Computed values

r2SCAN+rVV10 gives CaSc2Te4 [P2/m, no. 10] a rms displacement along one axis at 0 K (Ca) of 0.054 Å, a rms displacement along one axis at 0 K (Sc) of 0.050 Å and a rms displacement along one axis at 0 K (Te) of 0.040 Å.
r2SCAN+U predicts that BiFePtO6 [P-31c, no. 163] has a rms displacement along one axis at 0 K (Bi) of 0.027 Å, a rms displacement along one axis at 0 K (Fe) of 0.039 Å, a rms displacement along one axis at 0 K (Pt) of 0.025 Å and a rms displacement along one axis at 0 K (O) of 0.055 Å.
r2SCAN predicts that zircon-type ScPO4 has a rms displacement along one axis at 0 K (Sc) of 0.040 Å, a rms displacement along one axis at 0 K (P) of 0.037 Å and a rms displacement along one axis at 0 K (O) of 0.054 Å.
r2SCAN+rVV10 gives Ag2MnAlSe4 [I-4] a rms displacement along one axis at 0 K (Ag) of 0.055 Å, a rms displacement along one axis at 0 K (Mn) of 0.052 Å, a rms displacement along one axis at 0 K (Al) of 0.056 Å and a rms displacement along one axis at 0 K (Se) of 0.049 Å.
r2SCAN gives Sr2MgMoO6 double perovskite [P21/c, no. 14] a rms displacement along one axis at 0 K (Sr) of 0.042 Å, a rms displacement along one axis at 0 K (Mg) of 0.047 Å, a rms displacement along one axis at 0 K (Mo) of 0.031 Å and a rms displacement along one axis at 0 K (O) of 0.060 Å.
r2SCAN predicts that CsTeF5 [Pnma, no. 62] has a rms displacement along one axis at 0 K (Cs) of 0.053 Å, a rms displacement along one axis at 0 K (Te) of 0.045 Å and a rms displacement along one axis at 0 K (F) of 0.079 Å.
r2SCAN+rVV10 predicts that CuInSnSe4 [I-4, no. 82] has a rms displacement along one axis at 0 K (Cu) of 0.055 Å, a rms displacement along one axis at 0 K (In) of 0.042 Å, a rms displacement along one axis at 0 K (Sn) of 0.040 Å and a rms displacement along one axis at 0 K (Se) of 0.045 Å.
r2SCAN predicts that TiMo2AlC2 [P63/mmc, no. 194] has a rms displacement along one axis at 0 K (Ti) of 0.036 Å, a rms displacement along one axis at 0 K (Mo) of 0.031 Å, a rms displacement along one axis at 0 K (Al) of 0.052 Å and a rms displacement along one axis at 0 K (C) of 0.049 Å.